formula & case & theory & remark & result \\
\hline
HfO2, polar orthorhombic phase (Pca21) & (011) layer biaxially strained by -3% & DFT-LDA & not checked against measurements & ⟨ε^S⟩, static relative permittivity 20.3; clamped out-of-plane dielectric constant of the film (static) 21.9; orientationally averaged ε∞ 5.18; low-frequency dielectric constant along [100], the long axis, at constant strain 17.4; clamped static relative permittivity along b 22.6; clamped static relative permittivity along the polar axis c 20.8 \\
charge-compensated Gd/Ga co-doped polar orthorhombic ZrO2 (Pca2_1) with Gd on 3.12% and Ga on 3.12% of cation sites and vacancies on 1.56% of O sites & no applied stress, one SQS realization with cell contents Zr30GdGaO63 & GGA-PBEsol & - & ⟨ε^S⟩, static relative permittivity 27.8; low-frequency dielectric constant along [100], the long axis, at constant strain 22.9; clamped static relative permittivity along b 28.9; clamped static relative permittivity along the polar axis c 31.6 \\
rutile TiO2 with 2 La for Ti and 1 O vacancy in 8 formula units & lowest arrangement found, (001) film at 0% biaxial strain, space group P1, the ideal rutile cell's axes a ≤ b, single domain at 0 K and fixed strain & DFT-LDA & the same calculation in r2SCAN+rVV10 missed its lab check; the rutile cell is partly reconstructed; undoped rutile TiO2 comes out much too soft & avg. static dielectric constant κ 22.9; static dielectric constant perpendicular to the film 24.8; static dielectric tensor component εaa 21.5; b-axis static dielectric constant 22.2; total (ionic + electronic) dielectric constant in the c direction 24.9 \\
Ce-doped t-Hf0.5Zr0.5O2 (P42/nmc, 18.8% Ce on cation sites) & no applied stress, one SQS realization with cell contents Hf13Zr13Ce6O64 & DFT-LDA & the same calculation in r2SCAN+rVV10 missed its lab check; the tetragonal cell is distorted, and is tetragonal only on average & ⟨ε^S⟩, static relative permittivity 33.2; smallest principal component of the clamped static dielectric tensor 26.9; intermediate principal value of the clamped static dielectric tensor 32.1; highest principal static relative permittivity at constant strain 40.5 \\
P42/nmc-phase Hf0.5Zr0.5O2 whose cation sites are 12.5% Gd and whose O sites are 3.12% vacant, the vacancies compensating the dopant & epitaxially strained to the (111) plane of the polar phase at -2% biaxial strain, in its own lowest-energy orientation, single Hf14Zr14Gd4O62 SQS & GGA-PBEsol & the same calculation in r2SCAN+rVV10 missed its lab check; the tetragonal cell is distorted, and is tetragonal only on average; nearer to cubic than to tetragonal & ⟨ε^S⟩, static relative permittivity 29.5; out-of-plane static dielectric constant (constant strain, fourfold axis ~55° from the surface normal) 32.4; smallest principal component of the clamped static dielectric tensor 26.4; intermediate principal value of the clamped static dielectric tensor 28.9; highest principal static relative permittivity at constant strain 33.2 \\
rutile TiO2 with 3 Ce for Ti in 8 formula units & one quasi-random cell, stress-free, space group C2, the ideal rutile cell's axes a ≤ b, single domain at 0 K and fixed strain & r2SCAN+rVV10 with PBEsol's Born charges and ε∞ & this method missed its lab check; the cell is polar, so this may be a frozen ferroelectric's response; undoped rutile TiO2 comes out much too soft & avg. static dielectric constant κ 45.5; static dielectric tensor component εaa 40.7; b-axis static dielectric constant 40.7; total (ionic + electronic) dielectric constant in the c direction 55.1 \\
P42/nmc-phase Hf0.5Zr0.5O2 with 6.25% Al and 3.12% Ce cation substitution, compensated by vacancies on 1.56% of the O sites & no applied stress, one SQS realization with cell contents Zr15Hf14Al2CeO63 & HSE06 hybrid DFT & the same calculation in r2SCAN+rVV10 missed its lab check; the tetragonal cell is distorted, and is tetragonal only on average; the cell is held, and may deform if free & ⟨ε^S⟩, static relative permittivity 35.4; smallest principal component of the clamped static dielectric tensor 20.2; intermediate principal value of the clamped static dielectric tensor 41.7; highest principal static relative permittivity at constant strain 44.5 \\
rutile-type TiO2 with 1 substitutional Ga on the Ti sublattice and 1 interstitial H per 8-formula-unit cell & energetically most favorable arrangement found, no external stress, P1 space group, axes of the rutile parent cell with a ≤ b, single-domain fixed-cell response at 0 K & r2SCAN+rVV10 with PBEsol's Born charges and ε∞ & this method missed its lab check; the cell is polar, so this may be a frozen ferroelectric's response; undoped rutile TiO2 comes out much too soft & avg. static dielectric constant κ 132; static dielectric tensor component εaa 119; b-axis static dielectric constant 133; total (ionic + electronic) dielectric constant in the c direction 143 \\
P42/nmc-phase HfO2 with 6.25% Gd and 3.12% Ti cation substitution, compensated by vacancies on 1.56% of the O sites & no applied stress, one SQS realization with cell contents Hf29Gd2TiO63 & DFT-LDA & the same calculation in r2SCAN+rVV10 missed its lab check & ⟨ε^S⟩, static relative permittivity 38.7; smallest principal component of the clamped static dielectric tensor 22.4; intermediate principal value of the clamped static dielectric tensor 44.5; highest principal static relative permittivity at constant strain 49.1 \\
monoclinic (P21/c) HfO2 with N on 3.12% of the anion sites and compensating vacancies on 1.56% of the O sites & clamped to the polar phase's (111) plane at -2% biaxial strain, in its own lowest orientation, Hf32O61N2 cell & r2SCAN meta-GGA & not checked against measurements; the monoclinic phase is strongly distorted & ⟨ε^S⟩, static relative permittivity 20.5; static permittivity normal to the film at fixed strain, with its long axis at about 55° to the film's normal, its twofold axis at about 55° to the film's normal and the normal within its acute angle 21.0; orientationally averaged ε∞ 4.63; smallest principal component of the clamped static dielectric tensor 14.9; intermediate principal value of the clamped static dielectric tensor 20.5; highest principal static relative permittivity at constant strain 26.1 \\
tetragonal (P42/nmc) Hf0.5Zr0.5O2 with Zn on 3.12% of the cation sites and compensating vacancies on 1.56% of the O sites & stress-free, one quasi-random Zr16Hf15ZnO63 cell & DFT-LDA & the same calculation in r2SCAN+rVV10 missed its lab check; functionals disagree widely & ⟨ε^S⟩, static relative permittivity 44.5; smallest principal component of the clamped static dielectric tensor 20.3; intermediate principal value of the clamped static dielectric tensor 53.2; highest principal static relative permittivity at constant strain 59.9 \\
tetragonal (P42/nmc) ZrO2 with Gd on 6.25% of the cation sites and Nb on 6.25% of the cation sites & stress-free, one quasi-random Zr28Gd2Nb2O64 cell & HSE06 hybrid DFT & the same calculation in r2SCAN+rVV10 missed its lab check & ⟨ε^S⟩, static relative permittivity 46.4; smallest principal component of the clamped static dielectric tensor 20.6; intermediate principal value of the clamped static dielectric tensor 55.4; highest principal static relative permittivity at constant strain 63.1 \\